According to PBEsol on r²SCAN geometries, Hf at an Ti site in a-TiSi (mean of the per-site values) (remark: not checked against measurements; a learned potential made the glass) has an E_sub with μ_Hf and μ_Ti set to the bulk elements of 0.03 eV.
According to BEEF-vdW on rescaled rev-vdW-DF2 geometries, substitutional Mg at the Si site 0.7 Å below the Si/Ti-terminated TiSi(210) surface (in the b < c < a setting, Mg leaves the lattice site during relaxation) (remark: the same calculation in rev-vdW-DF2 missed its lab check on pure metals) has a substitution energy of Mg for Si relative to bulk Mg and bulk Si of 2.35 eV and an E_segr from a like site at 5.0 Å depth to this site (negative if exothermic) of -0.33 eV.
According to rev-vdW-DF2, Pd in place of one Ru atom 4.4 Å below the Ru(10-11) surface (remark: this method missed its lab check on pure metals) has a substitution energy of Pd for Ru relative to bulk Pd and bulk Ru of 0.51 eV.
According to PBEsol on r²SCAN geometries, Ti on Ru's site in amorphous Ru72B28 (mean over sites) (remark: not checked against measurements; a learned potential made the glass) has an E_sub with μ_Ti and μ_Ru set to the bulk elements of -1.63 eV.
According to r²SCAN, Pd at an Ti site in a-Ti35Al15N50 (mean of the per-site values) (remark: not checked against measurements; a learned potential made the glass) has an E_sub with μ_Pd and μ_Ti set to the bulk elements of 2.90 eV.
According to BEEF-vdW on rescaled rev-vdW-DF2 geometries, Al/Ir-terminated IrAl(110) with one Ir atom 0.3 Å below the surface replaced by Sc (remark: the same calculation in rev-vdW-DF2 missed its lab check on pure metals) has a substitution energy of Sc for Ir relative to bulk Sc and bulk Ir of -0.18 eV and an E_segr from a like site at 4.4 Å depth to this site (negative if exothermic) of -1.55 eV.
According to RPBE on rescaled rev-vdW-DF2 geometries, Ni/Si-terminated NiSi(010) with one Si atom 5.0 Å below the surface replaced by Ir (axis convention b < a < c) (remark: the same calculation in rev-vdW-DF2 missed its lab check on pure metals) has a substitution energy of Ir for Si relative to bulk Ir and bulk Si of 2.19 eV.
At the r²SCAN+rVV10 on rescaled rev-vdW-DF2 geometries level, substitutional Pd (Si site, 4.2 Å deep) in Si-terminated RhSi(011) (MnP prototype) (axis convention b < a < c) (remark: the same calculation in rev-vdW-DF2 missed its lab check on pure metals) shows a substitution energy of Pd for Si relative to bulk Pd and bulk Si of 3.22 eV.
At the PBEsol on r²SCAN geometries level, Na on W's site in amorphous W64B20N16 (mean over sites) (remark: not checked against measurements; a learned potential made the glass) shows an E_sub with μ_Na and μ_W set to the bulk elements of 2.77 eV.
According to RPBE on r²SCAN geometries, In at an Zr site in a-Ni50Zr50 (mean of the per-site values) (remark: not checked against measurements; a learned potential made the glass; only 2 sites gave a value) has an E_sub with μ_In and μ_Zr set to the bulk elements of 0.00 eV.
According to rev-vdW-DF2, the Co/Si-terminated CoSi(100) slab with Pd substituted for one of its top-layer Si atoms (remark: this method missed its lab check on pure metals; the clean slab may be magnetic) has a substitution energy of Pd for Si relative to bulk Pd and bulk Si of 1.47 eV.
At the RPBE on r²SCAN geometries level, Na on Ru's site in amorphous Ru50Ti50 (mean over sites) (remark: not checked against measurements; a learned potential made the glass) shows an E_sub with μ_Na and μ_Ru set to the bulk elements of 2.70 eV.
According to PBEsol on r²SCAN geometries, Nb at an Ta site in a-Ta4N (mean of the per-site values) (remark: not checked against measurements; a learned potential made the glass) has an E_sub with μ_Nb and μ_Ta set to the bulk elements of -0.01 eV.
At the RPBE on rescaled rev-vdW-DF2 geometries level, the tetragonal MoSi2(110) surface (Mo/Si-terminated) containing one S-on-Si point defect at a depth of 4.5 Å (remark: the same calculation in rev-vdW-DF2 missed its lab check on pure metals) shows a formation energy of substitutional S on the Si site relative to H2S(g) − H2(g) and Si(s) of 1.71 eV.
According to r²SCAN, Ti at an W site in a-Ru46W28N26 (mean of the per-site values) (remark: not checked against measurements; a learned potential made the glass; only 2 sites gave a value) has an E_sub with μ_Ti and μ_W set to the bulk elements of -2.07 eV.
At the r²SCAN+rVV10 on rescaled rev-vdW-DF2 geometries level, the Co/Si-terminated CoSi2(110) slab with Br substituted for one of its top-layer Si atoms (off-site relaxation of Br) (remark: the same calculation in rev-vdW-DF2 missed its lab check on pure metals) shows a substitutional formation energy E_f (μ_Br from gaseous HBr minus 1/2 H2, μ_Si from bulk solid Si) of 0.00 eV and an E_segr from a like site at 3.8 Å depth to this site (negative if exothermic) of -3.70 eV.